Calculated properties

monoclinic C8H2O4Br4 [C2/m, monoclinic] was studied in r²SCAN+rVV10 shifted to the HSE06 gap, where its onset of direct absorption at 1 per μm equals 4.54 eV, its calculated onset above band gap equals 0.14 eV, its onset of direct absorption at 10 per μm equals 4.58 eV, its direct absorption at 589 nm equals 0.00 per μm and its efficiency of an ideal solar cell 0.5 μm thick by direct absorption equals 0.0 %.